AgSrO2 in No. 12 / HLE17 (remark: doubtful) / effective mass of electrons: 0.65 m_e
HgK2GeSe4 in No. 121 / vdW-DF3-opt1 / effective mass of electrons: 0.45 m_e
zirconium(IV) selenide (ZrSe2) in No. 166 / rVV10 (remark: doubtful: the gap is so narrow that the bands may be inverted) / effective mass of electrons: 0.38 m_e
lithium hexafluorostannate (Li2SnF6) in No. 150 / PBEsol / effective mass of electrons: 0.78 m_e
rhombohedral Bi2Te3 in R-3m, sheet, 3 layers / rev-vdW-DF2 / effective mass of electrons: 0.08 m_e
Pb2SrSe3 in No. 71 / HSE06 (remark: doubtful) / effective mass of electrons: 0.22 m_e
MnLiNaI3Br in No. 1 / HSE06 / effective mass of electrons: 0.36 m_e
Hg3Pb2SnCa3O6Cl6 in No. 8 / PBEsol / effective mass of electrons: 0.69 m_e
Ge3As2P in C2/m, sheet, 2 layers / r²SCAN+D3(BJ) / effective mass of electrons: 0.29 m_e
ordered YTa0.5Nb0.5N2O in No. 6 / rMGGAC (remark: doubtful) / effective mass of electrons: 1.17 m_e
ZnGa2S2Se2 in P1 / PBEsol / effective mass of electrons: 0.17 m_e
half-Heusler IrTiAs / r²SCAN-L / effective mass of electrons: 0.22 m_e